Formula & Symmetry & Functional & Remark & Result \\
\hline
Y6TeO12 & R-3 & r2SCAN & without LO-TO splitting & highest zone-center phonon frequency 702 cm-1 \\
hexagonal Ca$_{3}$BAsO$_{3}$ & P6$_{3}$/mmc & MACE-MPA-0+D3(BJ) (machine-learned potential) & - & formation energy -2.53 eV/atom \\